First-principles data

Q: What does r2SCAN give for Ca6Ga2O (P2_1/c)?
A: The ΔH_f is -0.94 eV per atom.